First-principles data

| Formula | Symmetry | Case | Method | Mean distance from Na to its 2 nearest neighbours [Å] |
|---|---|---|---|---|
| orthorhombic NaAgAu$_2$O$_2$ | Cmme, #67 | 1 + 1 superlattice | GGA-PBEsol | 2.187 |